Calculated properties

r2SCAN+rVV10 predicts that monoclinic Hf3P2S3 [C2/m] (spin polarisation off) has a mean atomic volume of 20.7 Å³ per atom.
r2SCAN+rVV10 predicts that SiS3 [P21/c] has a mean atomic volume of 23.8 Å³ per atom.
DFT-r2SCAN gives rhombohedral Co3RhSi2 [R-3m] a mean atomic volume of 11.5 Å³ per atom.
DFT-r2SCAN gives orthorhombic Bi4O5S [Pbcn] a mean atomic volume of 18.7 Å³ per atom.
r2SCAN+U gives monoclinic BiFeO6Sr2 [P2_1/m] a mean atomic volume of 13.3 Å³ per atom.
r2SCAN+rVV10 predicts that tetragonal CuGe2RhSr [I-4m2] has a mean atomic volume of 18.7 Å³ per atom.
DFT-r2SCAN predicts that monoclinic Al2N4NiZr [Pc] has a mean atomic volume of 10.8 Å³ per atom.
r2SCAN+U predicts that orthorhombic CaMn2O6Pb [Pmc2_1] has a mean atomic volume of 11.0 Å³ per atom.
DFT-r2SCAN gives trigonal O5Sr3Ta [P-3] a mean atomic volume of 17.9 Å³ per atom.
r2SCAN+rVV10 gives trigonal Bi2GaSnTe6 [P-3m1] a mean atomic volume of 33.7 Å³ per atom.
r2SCAN+rVV10 predicts that BiIr2O7 [Aea2] has a mean atomic volume of 12.8 Å³ per atom.
DFT-r2SCAN gives TiV4W3 [P-4m2] a mean atomic volume of 14.8 Å³ per atom.